DFT results

Compound	Space group	Theory	DOS within ~0.2 eV of E$_F$ [states/eV per atom]
rhombohedral Ru$_3$Al$_4$ intermetallic	#166	vdW-DF-C09	0.472
monoclinic Cu$_4$HgSn intermetallic	#12	r2SCAN	0.249